DFT results

formula	space group	case	functional	remark	result	measured
RuPdGa2	Fm-3m	(110) surface, t_film = 8.5 Å	HSEsol	-	density of electronic states g(E) within roughly 0.2 eV on either side of the Fermi level 0.330 states/eV per atom	-
CrMn2SbO6	P21/c	neutral O vacancy (site 2 of 3), 40-atom cell	DFT (r2SCAN)	not the ground state	theoretical max. energy gap near EF 1.063 eV; theoretical energy of the lowest unoccupied state relative to the highest occupied state 1.063 eV	-
Cs4Au3Ag	Pmm2	Zn substituting for Ag, 1 in 4	DFT (r2SCAN)	-	unit cell dimension a 4.998 Å; unit cell dimension b 5.141 Å; cell length c 12.80 Å; mean dopant–neighbour distance over the 2 closest atoms 2.572 Å; relative variation of the volume per atom 0.233 %	-
alpha-AgAlO2	-	Ge_Ag defect, doped with 25% germanium	DFT (r2SCAN)	-	unit cell dimension a 2.857 Å; cell length c 18.53 Å; mean dopant–neighbour distance over the 2 closest atoms 2.132 Å; relative variation of the volume per atom -0.749 %	-
CuS2	R-3m	neutral Cu_S defect, Cu-rich environment, 24 atoms per supercell	DFT (PBEsol)	-	E_form 0.81 eV	-
MgGa2SnN4	I-42m	Ge_Sn defect, 1 out of 4	DFT (r2SCAN)	-	theoretical max. energy gap near EF 1.841 eV; theoretical energy of the lowest unoccupied state relative to the highest occupied state 1.841 eV	-
CaIrB	C2/m	-	hybrid DFT (HSE06)	-	density of electronic states g(E) within roughly 0.4 eV on either side of the Fermi level 0.202 states/eV per atom	-
Ta7Mo	P-1	neutral Mo_Ta defect (next to 8 Ta), supercell size: 32 atoms	hybrid DFT (HSE06)	-	density of electronic states g(E) within roughly 0.4 eV on either side of the Fermi level 0.949 states/eV per atom	-
Y3CoNi2	P4/mmm	neutral V_Co defect, supercell size: 24 atoms	DFT (r2SCAN)	-	density of electronic states g(E) within roughly 0.4 eV on either side of the Fermi level 0.600 states/eV per atom	-
ordered InP0.2As0.8	I4/mmm	(100) surface, t_film = 7.9 Å	hybrid DFT (HSE06)	doubtful	work function Φ 4.87 eV	-
PtPd2Cu	Cmcm	(001) surface, t_film = 3.8 Å	DFT (r2SCAN)	-	surface formation energy 1.79 J m⁻²	-
SrScCuTe3	Cmcm	(110) surface, 4.0 Å film	SevenNet-l3i5 (machine-learned potential)	-	surface formation energy 0.43 J m⁻²	-
Sr2UCu2S5	C2/m	(010) surface, t_film = 3.9 Å	hybrid DFT (HSE06)	-	IP 4.91 eV	-
Rh3CoRu3Ti	Pmm2	-	MS0	doubtful: it includes the strain energy of another functional's geometry	ΔH_mix relative to Rh3Co4Ti (Pmm2) and Rh3Ru4Ti (Pmm2) 39.77 meV/atom	-
Ga3As2Sb	R3	neutral Ga-on-As antisite (site 1 of 2), 24-atom cell, from the pure elements	WC	-	E_form 1.64 eV	-
CaSn2O4	Imma	Na_Ca defect, doped with 12.5% sodium	DFT (r2SCAN)	-	unit cell dimension a 6.256 Å; unit cell dimension b 7.486 Å; cell length c 9.107 Å; mean dopant–neighbour distance over the 6 closest atoms 2.528 Å; relative variation of the volume per atom -1.065 %	-
Pd6ZnIn5	C2/m	(010) surface, t_film = 6.8 Å	hybrid DFT (HSE06)	doubtful: it includes the strain energy of another functional's geometry	surface formation energy 0.87 J m⁻²	-
W3MoGe4Si4	P4mm	neutral V_Ge defect (next to 1 Mo, 5 Si and 4 W), 48-atom simulation cell, with respect to the elemental phases	DFT (r2SCAN)	-	E_form 1.72 eV	-
Nb3Mo	P4/mmm	-	DFT (r2SCAN)	-	volume per atom 17.3 Å3/atom	-
hafnon (HfSiO4)	-	Re_Hf defect, 1 out of 8	hybrid DFT (HSE06)	doubtful: it includes the strain energy of another functional's geometry	energy of substitution 9.87 eV	-
LaRhNiP2	P4/nmm	(100) surface, t_film = 12.2 Å	hybrid DFT (HSE06)	doubtful: it includes the strain energy of another functional's geometry	surface formation energy 1.07 J m⁻²	-
Ru2RhCo3	P3m1	-	DFT (r2SCAN)	-	volume per atom 12.4 Å3/atom	-
TaMoSi2C4	P3m1	-	DFT (r2SCAN)	-	volume per atom 11.8 Å3/atom	-
TlMnSbI6	P312	(11-20) surface, t_film = 11.3 Å	DFT (r2SCAN)	-	E_vac − E_CBM 4.13 eV	-
KInTe2	I4/mcm	(100) surface, t_film = 8.6 Å	DFT (PBEsol)	-	surface formation energy 0.20 J m⁻²	-
beta-RbCrCl3	C2/m	-	DFT (r2SCAN)	not the ground state	magnetic moment per atom 0.80 μB per atom	-
Hf2PdP2	P63/mmc	(11-20) surface, t_film = 7.8 Å	DFT (PBEsol)	-	surface formation energy 1.67 J m⁻²	-
CaNb2O6	C2/m	(010) surface, 7.6 Å film	DFT (PBEsol)	-	IP 6.64 eV	-
Ti3CoPd2	P4/mmm	(110) surface, 7.9 Å film	DFT (r2SCAN)	doubtful	work function Φ 4.00 eV	-
InGaSe3	P21/m	2D sheet, 2 layers thick	GAM	-	E_vac − E_CBM 4.58 eV	-
BaTiO3	C2/m	(001) surface, t_film = 12.1 Å	DFT (PBEsol)	-	theoretical smallest valence-to-conduction band gap at the same k-point 3.434 eV	bulk BaTiO3 (tetragonal, P4mm): smallest direct gap = 3.05 eV (single crystal, 298 K, from k^2 extrapolation, optical absorption edge)
Al3B2As5	Imm2	(100) surface, t_film = 5.6 Å	DFT (r2SCAN)	-	E_vac − E_CBM 5.22 eV	-